Computed values

DFT (PBEsol) run on amorphous SiO2 with 4.1 OH per nm², band of the O-C stretch of CH3 bonded to O (mixed with the Si-O stretch of O bonded to Hf and Si; the 3rd highest in wavenumber of 3 such; 2 modes per cell) at the reacting site before the step O-H* + O-Hf(OMe)3* → (O)2Hf(OMe)2* + MeOH (earlier: Hf(OMe)4 monomer binds at O-H and loses OMe as MeOH), 1.5 nm² cell (remark: such values missed their lab check in r2SCAN+rVV10; one small patch, and a learned potential made the glass) finished: intensity-weighted band center in the harmonic approximation = 1025 cm⁻¹
rev-vdW-DF2 run on Si(100)-(2×1) with the dangling bond of each dimer atom saturated by H, band of the symmetric Al-C stretch of CH3 bonded to Al (one mode per cell) at the reacting site after the step Si-H* + AlMe3 → Si-AlMe2* + CH4, 1.2 nm² supercell (remark: the product may have lower forms) finished: harmonic wavenumber = 563 cm⁻¹
DFT (PBEsol) run on hydroxylated α-Al2O3(0001), with 15.3 bridging OH per nm², band of the O-H stretch of weakly hydrogen-bonded OH bonded to two Al (the higher in wavenumber of 2 such; one mode per cell) at the reacting site before the step O-SiMe3* + ZnEt2 → O-ZnEt* + SiMe3Et (earlier: SiMe3(NMe2) binds at O-H and loses NMe2 as HNMe2), 1.4 nm² cell (remark: such values missed their lab check in r2SCAN+rVV10) finished: harmonic wavenumber = 3744 cm⁻¹
DFT (PBEsol) run on a-InGaZnO4 terminated by OH at an areal density of 6.9 nm⁻², band of the scissor of CH2 bonded to C and O (3 modes per cell) at the reacting site after the step O-H* + Si(OEt)4 → O-Si(OEt)3* + EtOH, 1.2 nm² supercell (remark: such values missed their lab check in r2SCAN+rVV10; one small patch, and a learned potential made the glass; the product may have lower forms) finished: intensity-weighted band center in the harmonic approximation = 1440 cm⁻¹
RPBE run on 2H-MoS2 [P63/mmc], C–Cl defect pair (C_{S}–Cl_{S}), 2H polytype, at the measured lattice, charge 0, C3v symmetry, local vibrational mode: the 2nd highest of 2 finished: harmonic wavenumber = 588 cm⁻¹
r2SCAN+rVV10 run on Si0.5Ge0.5(100) with OH on the Si atom and H on the Ge atom of every dimer, alternating sides along the row, band of the bend of GeH bonded to three Si (2 modes per cell) at the reacting site after the step O-H* + HfCl4 → O-HfCl3* + HCl, 1.2 nm² supercell (remark: one random arrangement of the alloy; the product may have lower forms) finished: intensity-weighted band center in the harmonic approximation = 561 cm⁻¹, ω_harm (D in place of H) = 400 cm⁻¹
PBEsol at r2SCAN's lattice run on polar orthorhombic HfO2 [Pca21], C–N defect pair (C_{O}–N_{O}), charge 0, at a 4-fold site of O, C1 symmetry, local vibrational mode: the only one, mainly a stretch of N-C (remark: its lab check passed, but had no case like this) finished: harmonic wavenumber = 1011 cm⁻¹
PBEsol at r2SCAN's lattice run on alpha-GaN, Fe–Mg defect pair (Fe_{Ga}–Mg_{Ga}), charge -1, Cs symmetry, local vibrational mode: the 2nd highest of 3, in a phonon gap (remark: its lab check passed, but had no case like this) finished: harmonic wavenumber = 357 cm⁻¹
r2SCAN meta-GGA run on bixbyite In2O3 [Ia-3], Si on In's site next to interstitial O, charge -1, C1 symmetry, further mode above the host's phonon bands: the only one, largest on an O with 3 In as neighbours (remark: further local modes may be missing) finished: harmonic wavenumber = 691 cm⁻¹
rev-vdW-DF2 run on β-Si3N4(0001) with 6.0 OH and 6.0 NH per nm², band of the N-H stretch of hydrogen-bonded NH bonded to two Si (one mode per cell) at the reacting site after the step O-H* + Hf(NMe2)4 → O-Hf(NMe2)3* + HNMe2, 1.5 nm² cell (remark: such values missed their lab check in r2SCAN+rVV10; the product may have lower forms) finished: harmonic wavenumber = 3412 cm⁻¹
PBEsol at r2SCAN's lattice run on cubic C [Fd-3m], Be–H defect pair (Be_{C}–H_{i}), charge 0, Cs symmetry, local vibrational mode: the 2nd highest of 3 (remark: may depend on the cell's size and k-points) finished: harmonic wavenumber = 2079 cm⁻¹
PBEsol at r2SCAN's lattice run on monoclinic ZrO2 [P21/c], Si–vacancy defect pair (Si_{Zr}–V_{O}), charge +2, at a 4-fold site of O and a 3-fold site of O, C1 symmetry, local vibrational mode: the 2nd highest of 2 (remark: its lab check passed, but had no case like this; may lie within the host's longitudinal optical band) finished: harmonic wavenumber = 803 cm⁻¹
r2SCAN+rVV10 run on bare Ru(0001), band of the bend of CH bonded to two C and Ru (mixed with the C-C stretch of CH bonded to two C and Ru; the highest in wavenumber of 7 such; one mode per cell) at the reacting site after the step C5H5* → C5H4* + H* (earlier: Cp is adsorbed alone), 1.0 nm² cell (remark: such values missed their lab check in r2SCAN+rVV10; the product may have lower forms) finished: harmonic wavenumber = 1327 cm⁻¹, ω_harm (D in place of H) = 1203 cm⁻¹
r2SCAN+rVV10 run on Ge(100)-(2×1) with 0.5 ML SH and 0.5 ML H (one of each on every dimer, SH all on one side of the row), band of the bend of SH bonded to Ge (3 modes per cell) at the reacting site before the step S-H* + Hf(NMe2)4 → S-Hf(NMe2)3* + HNMe2, 1.3 nm² supercell finished: intensity-weighted band center in the harmonic approximation = 726 cm⁻¹, ω_harm (D in place of H) = 527 cm⁻¹
rev-vdW-DF2 run on Ir(111) (clean), band of the antisymmetric Ru-O stretch of O bonded to Ir and Ru (one mode per cell) at the reacting site after the step RuO4 → RuO3* + O*, 1.0 nm² supercell (remark: such values missed their lab check in r2SCAN+rVV10; the product may have lower forms) finished: harmonic wavenumber = 647 cm⁻¹
RPBE at r2SCAN's lattice run on 4H-SiC, Sc–O defect pair (Sc_{Si}–O_{i}), 4H polytype, charge -1, Cs symmetry, local vibrational mode: the 2nd highest of 3, mostly of atoms other than the defect's O (remark: may lie within the host's longitudinal optical band) finished: harmonic wavenumber = 992 cm⁻¹
r2SCAN+rVV10 run on AlN(10-10), with one NH2 on each top Al and one H on each top N, band of the bend of NH bonded to Al and Hf (mixed with the Hf-N stretch of NH bonded to Al and Hf; the higher in wavenumber of 2 such; one mode per cell) at the reacting site after the step N-H* + HfCl4 → N-HfCl3* + HCl, 0.9 nm² cell (remark: noisy force constants; the product may have lower forms) finished: harmonic wavenumber = 978 cm⁻¹
RPBE at r2SCAN's lattice run on cubic Y2O3, Zr–H defect pair (Zr_{Y}–H_{i}), charge -1, C1 symmetry, local vibrational mode: the highest of 3 finished: harmonic wavenumber = 1156 cm⁻¹
DFT (PBEsol) run on Mo(110) (clean), band of the C-C stretch of C bonded to three C and Ru (mixed with the antisymmetric deformation of CH3 bonded to C; one mode per cell) at the reacting site after the step Ru(dmbd)(CO)3 → Ru(dmbd)(CO)2* + CO* (dmbd = 2,3-dimethylbutadiene), 1.1 nm² supercell (remark: such values missed their lab check in r2SCAN+rVV10; the product may have lower forms) finished: harmonic wavenumber = 1376 cm⁻¹
PBEsol at r2SCAN's lattice run on rhombohedral LaAlO3 [R-3c], N on O's site next to a vacancy of La, charge +1, C1 symmetry, local vibrational mode: the 2nd highest of 2 found about its light atoms, an asymmetric O-N-O stretch (remark: its lab check passed, but had no case like this) finished: harmonic wavenumber = 884 cm⁻¹
HSE06 at r2SCAN's lattice run on HfZrO4 [Pc], N on O's site next to Ti on Hf's site, polar orthorhombic phase, Hf and Zr in alternate (001) planes, charge +3, at a 3-fold site of O, C1 symmetry, local vibrational mode: the only one (remark: its lab check passed, but had no case like this) finished: harmonic wavenumber = 1002 cm⁻¹
r2SCAN+rVV10 run on bare GaAs(110), band of the antisymmetric deformation of CH3 bonded to Si (mixed with the antisymmetric deformation of CH3 bonded to N; umbrella of CH3 bonded to N; 7 modes per cell) at the reacting site after the step SiMe3(NMe2) → SiMe3* + NMe2*, 1.4 nm² cell (remark: the product may have lower forms) finished: intensity-weighted band center in the harmonic approximation = 1432 cm⁻¹, ω_harm (D in place of H) = 1033 cm⁻¹
RPBE at r2SCAN's lattice run on cubic MgO [Fm-3m], N–H defect pair (N_{O}–H_{i}), charge +1, Cs but nearly C3v symmetry, local vibrational mode: the 2nd highest of 3, a bend or wag of H across its bond to N finished: harmonic wavenumber = 1194 cm⁻¹
HSE06 at r2SCAN's lattice run on zircon-type HfSiO4, B–La defect pair (B_{Si}–La_{Hf}), charge 0, Cs symmetry, local vibrational mode: the 3rd highest of 3, in a phonon gap (remark: its lab check passed, but had no case like this) finished: harmonic wavenumber = 843 cm⁻¹